Simulation summary

* CsGaO6Re2 (space group P4/mmm), N incorporated on the O sublattice (N_O) (4-fold site), N doping level: 16.7%: DFT-PBEsol average DOS within approximately ±0.4 eV of the Fermi level 0.475 states/eV per atom, largest atomic spin magnetic moment 0.363 Bohr magnetons
* BiGeSbTe4 (space group R3m): MS2 (remark: doubtful: it includes the strain energy of another functional's geometry) heat of formation -0.14 eV atom⁻¹
* Ge3Si2Sn (space group P3m1), neutral Sn self-interstitial (Sn_i), supercell size: 24 atoms, reference: pure elements: RPBE (remark: doubtful: it includes the strain energy of another functional's geometry) ΔEf 3.18 eV
* ordered WS1.5Se0.5 (space group Cm): r2SCAN+rVV10 (remark: doubtful) CBM effective mass 0.50 m_0